A (110)-oriented surface of Ag$_{7}$Cu$_{3}$ intermetallic (P4/mmm) (t$_{film}$ = 8.1 Å) was studied in HISS, where its workfunction equals 4.1 eV. Within PBEsol, a (001)-oriented surface of Ta$_{6}$Mo intermetallic (I4/mmm) (t$_{film}$ = 11.5 Å) is found to have a workfunction of 4.0 eV. A (111)-oriented surface of copper silicide Cu$_{3}$Si (Pm$\bar{3}$m) (t$_{film}$ = 8.3 Å) was studied in LDA, where its workfunction equals 5.2 eV. Within rVV10, a (101)-oriented surface of cobalt silicide Co$_{5}$Si (P4/mmm) (t$_{film}$ = 9.9 Å) is found to have a workfunction of 4.8 eV. A (010)-oriented surface of Ni$_{3}$Cu intermetallic (C2/m) (t$_{film}$ = 4.9 Å) was studied in r2SCAN, where its workfunction equals 4.3 eV. Within r2SCAN+SOC, a (0001)-oriented surface of Sc$_{4}$Ir$_{3}$ intermetallic (R$\bar{3}$m) (t$_{film}$ = 21.9 Å) is found to have a workfunction of 2.9 eV. Within PBEsol, a (11$\bar{2}$0)-oriented surface of Zr$_{2}$Nb$_{2}$CN$_{3}$ (R3m) (t$_{film}$ = 4.8 Å) is found to have a workfunction of 3.5 eV. A (110)-oriented surface of RhPd$_{4}$Ni$_{4}$ intermetallic (I4/mmm) (t$_{film}$ = 5.6 Å) was studied in PBEsol, where its workfunction equals 5.0 eV. Within LDA, a (100)-oriented surface of Ti$_{2}$Ni$_{2}$Sn intermetallic (P4$_{2}$/mnm) (t$_{film}$ = 10.1 Å) is found to have a workfunction of 3.9 eV. Within N12, a (101)-oriented surface of Sc$_{3}$RhCo$_{2}$ intermetallic (P4/mmm) (t$_{film}$ = 11.8 Å) is found to have a workfunction of 3.2 eV. Within r2SCAN, a (11$\bar{2}$0)-oriented surface of potassium zirconium telluride KZrTe$_{2}$ (R3m) (t$_{film}$ = 6.1 Å) is found to have a workfunction of 3.4 eV. Within HSE06+D3(BJ), a $\mathrm{Br_{Te}}$ center (site 1 of 3) in a sheet of Pt$_{4}$S$_{2}$Se$_{3}$Te$_{3}$ (1 out of 6) (remark: doubtful) is found to have a workfunction of 4.2 eV. The (100) surface of YNi2SiP (I4mm) (3.9 Å film) was studied in r2SCAN, where its workfunction equals 4.0 eV. A (001)-oriented surface of Ti$_{2}$Rh intermetallic (I4/mmm) (t$_{film}$ = 19.4 Å) was studied in r2SCAN-L, where its workfunction equals 4.1 eV. A (100)-oriented surface of Mg$_{2}$Rh$_{3}$In intermetallic (Cmmm) (t$_{film}$ = 11.0 Å) was studied in PBEsol, where its workfunction equals 4.4 eV. Within WC, a (010)-oriented surface of titanium oxide Ti$_{6}$O (Cmmm) (t$_{film}$ = 12.2 Å) is found to have a workfunction of 2.9 eV. A (100)-oriented surface of LaPt$_{2}$B$_{2}$C (I4/mmm) (t$_{film}$ = 3.8 Å) was studied in MVS, where its workfunction equals 3.7 eV. The (10-10) surface of Y3CBi (P63/mmc) (5.8 Å film) was studied in HSE06, where its workfunction equals 3.5 eV. A (10$\bar{1}$1)-oriented surface of Co$_{2}$PdNi$_{2}$ intermetallic (R$\bar{3}$m) (t$_{film}$ = 8.8 Å) was studied in LDA, where its workfunction equals 5.1 eV. Within PBEsol, a (11$\bar{2}$0)-oriented surface of zirconium niobium aluminum carbide ZrNbAlC (P$\bar{6}$m2) (t$_{film}$ = 7.9 Å) is found to have a workfunction of 3.3 eV. Within HSE06, the (100) surface of ZrInAl2 (I-4m2) (4.0 Å film) is found to have a workfunction of 4.1 eV. Within r2SCAN+SOC, a (110)-oriented surface of Ta$_{5}$W$_{3}$ intermetallic (P4/mmm) (t$_{film}$ = 6.8 Å) is found to have a workfunction of 4.9 eV. The (001) surface of ScAg2Zn (Cmcm) (9.2 Å film) was studied in r2SCAN, where its workfunction equals 4.2 eV. A (110)-oriented surface of Hf$_{3}$ZrPd$_{2}$ intermetallic (P4mm) (t$_{film}$ = 6.9 Å) was studied in SCAN+rVV10, where its workfunction equals 4.0 eV.